Calculations on a neutral vacant In site (site 1 of 4) in ordered InP₀.₇₅Sb₀.₂₅ (space group P1) (32-atom host supercell) with B1WC (remark: doubtful: a hybrid seldom loses a moment, so this one has probably kept a false state from its start) yield a calculated maximum gap around the Fermi energy of 0.213 eV, a calculated energy gap between occupied and unoccupied states of 0.000 eV, a total magnetic moment per cell of 0.000 Bohr magnetons and a largest atomic spin magnetic moment of 0.000 Bohr magnetons. With GAM, we obtain for MgZn7O8 (space group I-4m2) a calculated maximum gap around the Fermi energy of 1.299 eV and a calculated energy gap between occupied and unoccupied states of 1.299 eV.